Compound; Symmetry; System; Theory; Zero-frequency IPA refractive index n(0); Long-wavelength birefringence in the independent-particle approximation
BaMg6Al6Ti2O20; R-3; gap: HSE06, wavelength: 589, thickness: 500; r²SCAN+U with independent particles and HSE06's gap, at long wavelengths; 1.82; 0.034
BaNb₂O₄; Pbcm; gap: HSE06, wavelength: 589, thickness: 500; r²SCAN with independent particles and HSE06's gap, at long wavelengths; 2.79; 0.686
Ba₃CaMgSi₂N₆; Cc; gap: HSE06, wavelength: 589, thickness: 500; r²SCAN with independent particles and HSE06's gap, at long wavelengths; 2.24; 0.026
Tm₇P₃S₆; P3̄1m; gap: HSE06, wavelength: 589, thickness: 500; r²SCAN+rVV10 with independent particles and HSE06's gap, at long wavelengths; 2.81; 0.124
Ca₁₂Ti₁₁H₂O₃₃; P1; gap: HSE06, wavelength: 589, thickness: 500; r²SCAN+U with independent particles and HSE06's gap, at long wavelengths; 2.16; 0.021
La₁₆Ni₇VO₂₄F₁₆; P1̄; gap: own, wavelength: 589, thickness: 500; r²SCAN+U with independent particles and r²SCAN+U's gap, at long wavelengths; 2.02; 0.047
MgBe2(PO4)2; C2/c; gap: HSE06, wavelength: 589, thickness: 500; r²SCAN with independent particles and HSE06's gap, at long wavelengths; 1.56; 0.017
Ag₃₁Cu(SO₄)₈Te₈; R3; gap: HSE06, wavelength: 589, thickness: 500; r²SCAN with independent particles and HSE06's gap, at long wavelengths; 2.40; 0.000